Simulation summary

AgPd4Se8 (F-43m, no. 216) by DFT (r2SCAN) → reflection dip wavelength λ_dip 450 nm, reflectance at the dip minimum 49 %
TlCu3Te3 (R-3, no. 148) by r2SCAN+rVV10 → reflection dip wavelength λ_dip 550 nm, reflectance at the dip minimum 19 %
Hf7B4C4 (Immm, no. 71) by DFT (r2SCAN) → reflection dip wavelength λ_dip 660 nm, reflectance at the dip minimum 43 %
BaY4Zn5 (P4/mmm, no. 123) by DFT (r2SCAN) → reflection dip wavelength λ_dip 400 nm, reflectance at the dip minimum 48 %